Simulation summary

At the DFT-HSE06 level, F-site S in rhombohedral AlF3 (remark: not checked against measurements) shows a free-to-bound emission linewidth at 300 K (hole capture in charge state -1) of 0.82 eV.

According to r2SCAN on r2SCAN+rVV10 geometries, a surface Ni atom (bonded to 6 Al and 3 Ni, and to C and Ni of the adsorbate; level with the adsorbate-free surface's top heavy atom; one of 2 alike) beside intact adsorbed Ni(CO)4 on bare NiAl (110) substrate (adsorption density 1.08 nm⁻²) (remark: partly dissociated, with a bond stretched by over 18%; at best metastable, as a reacted form is lower) has an initial-state Bader charge of Ni (no core hole) of -1.22 e and a net Bader charge of the core-ionized nickel atom, core-hole charge included of -0.59 e.